Simulation summary

With PBEsol, we obtain for a β-PtAl(110) slab (t_film = 13.0 Å) an avg. NN distance r_NN of 2.599 Å, a film thickness (nucleus to nucleus) of 10.92 Å and a minimum distance between any two atoms of 2.522 Å.
With r2SCAN+rVV10, we obtain for a two-dimensional crystal of trigonal Ge2Sb2S5 (P-3m1, No. 164) (thickness of 2 layers) an avg. NN distance r_NN of 2.670 Å, a vertical distance between the top and bottom atoms of 28.25 Å and an average layer spacing d_avg of 15.55 Å.
Calculations on the (11-20) surface of NiAl3 (R-3m) (8.6 Å film) with PBE yield an avg. NN distance r_NN of 2.494 Å, a film thickness (nucleus to nucleus) of 7.127 Å and a minimum distance between any two atoms of 2.328 Å.
Calculations on a fluorite-type CoSi2(110) slab (t_film = 7.6 Å) with PBE yield an avg. NN distance r_NN of 2.311 Å, a film thickness (nucleus to nucleus) of 5.758 Å and a minimum distance between any two atoms of 2.308 Å.
With PBE, we obtain for a rock-salt CdSe(001) slab (t_film = 17.2 Å) an avg. NN distance r_NN of 2.814 Å, a film thickness (nucleus to nucleus) of 14.56 Å and a minimum distance between any two atoms of 2.766 Å.
With r²SCAN, we obtain for a wurtzite GaSb(10-10) slab (P63mc, No. 186) (t_film = 3.7 Å) an avg. NN distance r_NN of 2.620 Å, a film thickness (nucleus to nucleus) of 1.995 Å and a minimum distance between any two atoms of 2.620 Å.
Calculations on a two-dimensional crystal of SnSi3S4Se4 with PBE yield an avg. NN distance r_NN of 2.429 Å, a vertical distance between the top and bottom atoms of 2.853 Å, an a-axis length of 7.020 Å, an average nearest-neighbor distance around Si (CN = 6) of 2.435 Å and an average nearest-neighbor distance around Sn (CN = 6) of 2.595 Å.
With PBE, we obtain for a B27 TiSi(100) slab (t_film = 6.5 Å) an avg. NN distance r_NN of 2.447 Å, a film thickness (nucleus to nucleus) of 4.848 Å and a minimum distance between any two atoms of 2.380 Å.